Computed values

| Formula | Space group | Case | Theory | Density of states within about 0.2 eV of the Fermi level [states/eV per atom] | Mean Fermi velocity [10⁵ m/s] |
|---|---|---|---|---|---|
| TiC | P6<sub>3</sub>/mmc | under 4 GPa | PBEsol | 0.255 | 4.379 |